Crystal  Symmetry  Theory  Atomic volume [Å3/atom]
Lu2Hf2O7  C2/m, #12  DFT-HSE06  12
PmLuO3  R3c, #161  DFT-r2SCAN  15